First-principles data

W(CO)6 adsorbed on Cl-terminated Si(100)-(2×1) with one Cl per dimer atom, undissociated, 0.85 molecules/nm² by ωB97M-V//r²SCAN+rVV10 (remark: not checked against measurements) → adsorption energy, negative when adsorption is favourable -0.46 eV
perovskite-type SrTiO3 in which lanthanum replaces 1 of the strontium atoms and gallium replaces 1 of the titanium atoms in 8 formula units, SG P1, 1 SQS cell, unstressed by r²SCAN+rVV10 (remark: not checked against measurements; its symmetry isn't settled) → proportion of the valence band edge derived from oxygen states 0.97, Ti contribution to the conduction band minimum 0.94
α-quartz silicon dioxide, F–Al defect pair (F_O–Al_Si), charge -1, spin 1/2, about C1 symmetry, nucleus: Si with 3 O at 1.63 to 1.65 Å, with the most spin by PBEsol on HSE06 geometries (remark: this charge is never the stable one; the isotropic part lacks core polarization) → isotropic ²⁹Si hyperfine parameter A_iso -1166 MHz, silicon-29 dipolar hyperfine coupling constant (A∥ − A_iso)/2 -45.3 MHz
amorphous In-Ga-Zn oxide (In:Ga:Zn = 2:2:1), O atom (bonded to 2 In and 1 Ga; 3.29 Å from the defect) at interstitial H (charge -1; as a hydroxyl; nearest metals Ga at 2.3 Å, In at 2.4 Å, In at 2.4 Å, Zn at 2.5 Å and Ga at 2.5 Å) by r2SCAN (remark: such values missed their lab check; a learned potential made the glass; it may ionize in a larger cell; metals trap two of the electrons, and in HSE06 such forms are almost never as stable as charge +1) → ¹⁷O quadrupolar coupling constant C_Q 5.98 MHz, η (EFG) 0.16